- a-InGaZnO (In:Ga:Zn = 1:3:6), Ga atom (bonded to 4 O; 3.65 Å from the defect) at an O vacancy (charge 0; the missing O was bonded to 1 Ga and 3 Zn; nearest metals Zn at 1.5 Å, Ga at 1.5 Å, Zn at 2.0 Å, Zn at 2.3 Å and Zn at 3.4 Å): HSE06 on r2SCAN geometries (remark: such values missed their lab check; a learned potential made the glass) ⁷¹Ga quadrupole coupling constant (C_Q) -15.7 MHz
- NbB2 (P6/mmm), Nb migration by the vacancy mechanism, self-diffusion: optB86b-vdW on r2SCAN geometries (remark: not checked against measurements; activation energies built on it missed their lab check) migration barrier within the (001) plane 5.95 eV, Em (3D), upper bound 8.39 eV
- S substituting for Al at the metastable form of the coincidence interface of NiAl(110) with N-terminated wurtzite AlN(000-1), substituting for Al 1.5 Å from the interface plane, one solute atom per 0.93 nm², matched at 8:11 surface cells, rotated by 12.4°, AlN strained by 3.7% and -2.7%: r2SCAN meta-GGA (remark: not checked against measurements; an idealized interface, with no sites tried inside the AlN; the clean interface may be only metastable) segregation energy E_seg (zero: solute substituting in bulk NiAl, negative: bound) -2.07 eV
- beta-Ga2O3 (C2/m), Fe on Ga's site, in its lowest form at each charge: DD-r2SCAN (remark: the supercell may bias an open shell's anisotropy; not checked against measurements) ∂E^f/∂ε_biax, (001) plane, tensile ε > 0, q = -1, EF = VBM -109 meV/%, strain coefficient of the formation energy for uniaxial stress along [100], tension positive, charge state q = -1, EF = VBM -15 meV/%